First-principles data

SnGeSi$_{2}$O$_{8}$ (Cmmm), -1.6% isotropic strain within the (001) plane by optB88-vdW → hole mass (harmonic mean over directions) 1.410 m_e